Computed values

compound, symmetry, theory, B0 [GPa]
Y₂ScPd, No. 123, r2SCAN meta-GGA, 62